Calculated properties

1. ZnO, (10-10) film, about 11 Å thick, with Cd for the outermost Zn: GGA-PBEsol IP 5.1 eV
2. TaNbC (P3m1), V_{Nb}^0 center, 27-atom cell, from the pure elements: GGA-PBE (remark: doubtful: it includes the strain energy of another functional's geometry) E_form 4.7 eV
3. Ta2AsP (Imm2): GGA-PBE lattice constant a 3.379 Å, b-axis lattice constant 3.420 Å, c-axis lattice parameter 11.60 Å
4. CdZnGe2O6 (R3), V_{Ge}^0 center (site 2 of 2), 40-atom cell: GGA-PBEsol average outward displacement of the defect's nearest neighbors 0.305 Å, largest host-atom relaxation distance 0.458 Å
5. BaH2GeO4 (I-42d): r²SCAN volume 13 Å³ per atom
6. MgZnF4 (Cmmm), In_{Zn} center, 1 in 4: PW91 (remark: doubtful: the moment doesn't fit the electron count, so bands are partly filled on this k-mesh) M_tot per cell 0.506 μ_B, maximum local spin moment 0.162 μ_B
7. In4GaBP3As3 (Cm): GGA-PBEsol (remark: doubtful: the gap is so narrow that the bands may be inverted) electron effective mass 0.04 m0
8. Ba2CuO2Cl (R-3m), V_{Cl}^0 center, 24-atom cell, from the pure elements: GGA-PBEsol E_form 4.5 eV